DFT results

Calculations on wurtzite AlN with Zn on 16.7% of the cation sites and Ti on 16.7% of the cation sites ((0001) film at +1% biaxial strain, one quasi-random Al32Zn8Ti8N48 cell) with DFT (PBEsol) (remark: the same calculation in r2SCAN+rVV10 missed its lab check) yield a kt^2 of 11.9 %. With HSE06 hybrid DFT, we obtain for wurtzite GaN with As on 8.33% of the anion sites (stress-free, Ga48N44As4 cell) (remark: not checked against measurements) a kt^2 of 1.4 %. With r2SCAN meta-GGA, we obtain for wurtzite Al0.75Sc0.25N with 8.33% B on the cation sublattice ((0001) layer biaxially strained by -1%, one Al32Sc12B4N48 quasirandom cell, no configurational averaging) (remark: the same calculation in r2SCAN+rVV10 missed its lab check) a kt^2 of 11.1 %. With DFT-LDA, we obtain for wurtzite Al0.67Sc0.33N with 16.7% La on the cation sublattice ((0001) layer biaxially strained by 0%, one Al24Sc16La8N48 quasirandom cell, no configurational averaging) (remark: the same calculation in r2SCAN+rVV10 missed its lab check) a kt^2 of 16.2 %.